Computed values

Crystal  Symmetry  Functional  Result
Ni2Mo3O8  #186  r²SCAN+U shifted to the HSE06 gap  long-wavelength refractive index 2.63; electronic contribution to the dielectric constant 6.92; RI at 589 nm 2.83; long-wavelength refractive-index anisotropy 0.467; birefringence at 589 nm 0.602; Abbe number V_d 9.2
TiNbGeC  P-6m2  DFT-r2SCAN  closest Ti–C contact distance 2.12 angstrom; closest Nb–C contact distance 2.20 angstrom; closest Ti–Ge contact distance 2.73 angstrom; closest Nb–Ge contact distance 2.76 angstrom